DFT results

compound; space group; case; functional; result
CeY2In3; P4/mmm; -; PBEsol; net magnetization 0.14 μ_B/atom
MoGe2 (molybdenum germanide); P6222, no. 180; +1.5% (0001) biaxial strain, out-of-plane dimension fixed; PET-OMAD-S (machine-learned potential); "strain-induced change in total energy 7.568 meV atom⁻¹; mean biaxial stress (tension positive) 5.260 GPa"